{"formula": "single In adatom on the Nb(110) surface", "xc": "r2SCAN+rVV10", "distance to the nearest Nb atom (at the easiest hop's saddle) [Å]": 2.88, "height above the clean surface's outermost atom (at the easiest hop's saddle) [Å]": 2.39, "Bader charge (at the easiest hop's saddle) [e]": -0.07, "magnitude of its Hirshfeld spin moment (at the easiest hop's saddle) [μB]": 0.00}